pyrite-type OsTe₂ by DFT-PBEsol -> PBEsol orientation-averaged coefficient of linear thermal expansion α at 300 K in the full quasiharmonic approximation 6.5 ×10⁻⁶ K⁻¹, fraction of the positive contribution to thermal expansion canceled by modes with negative Grüneisen parameters at 300 K (PBEsol) 0.00 %